Computed values

Na3SrFe2(PO4)3 [C2/c, No. 15] by r2SCAN+U => bulk modulus 87 GPa
Pb4Sn2TaAsO13 [P2_1, No. 4] by r2SCAN meta-GGA => bulk modulus 143 GPa